We ran r²SCAN+rVV10 on the (001) surface plane of GaS in P2/m, No. 10 and found that its valence band maximum below the vacuum level is 6.12 eV. When GaS (P63/mmc) is measured, the ionisation energy is 6.5 eV. When Y2Sc2Te3Se2S2 in P-1 is calculated with DFT (r2SCAN), the enthalpy of formation is -1.75 eV/atom. When LiNb8O10 in I4_1/amd, No. 141 is calculated with DFT (r2SCAN), the cell volume per atom is 12.4 Å³/atom. When the (24-61) surface plane of V3W in R-3m, No. 166 is calculated with DFT (PBEsol), the vacuum work function is 4.10 eV. We ran DFT (PBEsol) on Cd4InO5 in I4/m, No. 87 and found that its cell volume per atom is 13.2 Å³/atom. When Ca2Cu2OI5 in C2/m is calculated with hybrid DFT (HSE06), the calculated smallest direct band-gap energy Eg,dir is 2.98 eV. When the (001) surface plane of Ag2CdS4Si in I-42m, No. 121 is calculated with DFT (r2SCAN) (remark: may be polar), the surface energy σ is 1.13 J/m2. When BaN3YZr in C2/c, No. 15 is calculated with HSEsol, the calculated VBM–CBM gap is 2.43 eV. When CdSiP2 in I-42d (carriers: holes) is calculated with PBEsol, with HSE06's band energies, the μp along the axis of maximum hole mobility, from full matrix elements is 440 cm²/(V s), the basal-plane hole mobility (tetragonal, trigonal or hexagonal crystal) is 250 cm²/(V s), the hole mobility parallel to the c axis of a uniaxial crystal is 440 cm²/(V s), the weighted hole mobility μ(m*_DOS/me)^(3/2) is 88 cm²/(V s), the momentum scattering time of holes is 82 fs and the magnitude of the thermoelectric power α for hole doping of 10¹⁸ cm⁻³ within that model is 350 μV K⁻¹. We ran r²SCAN+rVV10 on Ag3As4CsHg2Se10SnTe2 in C2, No. 5 and found that its density ρ is 5.75 g cm⁻³, its signed distance to the hull of all other phases (positive above) is 25 meV per atom and its cohesive energy per atom is 2.86 eV/atom. When the (2-1-16) surface plane of FeMnO6Ti2 in R3, No. 146 is calculated with DFT (r2SCAN) (remark: may be polar), the surface energy σ is 1.30 J/m2. When Al14Mg5P24Si5 in P1, No. 1 is calculated with DFT (PBEsol), the enthalpy of formation is -0.50 eV/atom. When B12CsN15 in P1, No. 1 is calculated with DFT (r2SCAN), the bulk elastic modulus is 90 GPa. We ran DFT (r2SCAN) on the (110) surface of YZr2N3 in P4/nmm and found that its vacuum work function is 1.87 eV. We ran r²SCAN+rVV10 on AgAuCs2 in Fm-3m, No. 225 and found that its density ρ is 6.14 g cm⁻³, its signed distance to the hull of all other phases (positive above) is 85 meV per atom and its cohesive energy per atom is 2.22 eV/atom. When As3Sc7Se6 in P4/mmm, No. 123 is calculated with DFT (r2SCAN), the enthalpy of formation is -1.77 eV/atom. When WO3 in P21/c is calculated with DFT (r2SCAN), the bulk elastic modulus is 47 GPa. When BAs in P63mc is calculated with DFT (r2SCAN), the elastic shear modulus is 138 GPa and the Young's modulus (Y) is 312 GPa. Experiment gives BAs (cubic, F-43m) a shear modulus of 128 GPa and a Young's modulus of 388 GPa (single crystal). When beta-Ga2Se3 in Cc, No. 9 is calculated with r²SCANh, the net magnetization is 0.00 μB per atom. We ran r²SCAN+rVV10 on CsRb3(SeH)2I2 in R-3m and found that its net magnetization is 0.00 μB per atom. When Ac2Ge2O7 in Fd-3m is calculated with DFT (r2SCAN), the elastic shear modulus is 76 GPa and the Young's modulus (Y) is 198 GPa. When As2Cs6Ni in Cmcm, No. 63 is calculated with DFT (r2SCAN), the largest atomic magnetic moment is 0.09 Bohr magnetons, the μ0M is 0.00 T and the absolute DOS spin polarization at EF is 0.00 %. When the (011) surface plane of Br6Na3Y in P2_1/c, No. 14 is calculated with DFT (r2SCAN), the surface energy σ is 0.19 J/m2. We ran DFT (r2SCAN) on InN2Sc3 in P6_3/mmc, No. 194 and found that its net magnetization is 0.00 μB per atom. We ran hybrid DFT (HSE06) on Ba2Si3Te2O12 in Fdd2 and found that its calculated VBM–CBM gap is 4.59 eV. We ran r²SCAN+U on Li2O4TiZn in I-42m, No. 121 and found that its density ρ is 3.59 g cm⁻³ and its signed distance to the hull of all other phases (positive above) is 51 meV per atom. When Tb2Pd2O7 in Fd-3m is calculated with hybrid DFT (HSE06), the cell volume per atom is 11.8 Å³/atom. When B2 NiGa in Pm-3m is calculated with r²SCAN, from the Fermi surface, the mean plasma frequency is 7.42 eV. When Bi3Se6Te in P2_1/m, No. 11 is calculated with r²SCAN+rVV10, the net magnetization is 0.00 μB per atom. We ran DFT (r2SCAN) on delta-ZrH2 in Fm-3m and found that its density ρ is 5.61 g cm⁻³, its signed distance to the hull of all other phases (positive above) is 10 meV per atom, its cohesive energy per atom is 4.07 eV/atom and its total DOS at the Fermi energy is 0.52 per eV per atom. Experimentally, ZrH2 (I4/mmm) has a cohesive energy of 4.19 eV per atom. Experimentally, ZrH2 (fct, I4/mmm) has a density of 5.61 g/cm³. We ran a thermal average over PBEsol's bands (fitted to HSE06's) on NdS2Tl in R-3m, No. 166 (carriers: electrons) and found that its electron conductivity effective mass (HSE06) is 1.121 m0. We ran HSE06+D3 on Ag2GeTe4Zn in I-4, No. 82 and found that its calculated VBM–CBM gap is 1.05 eV.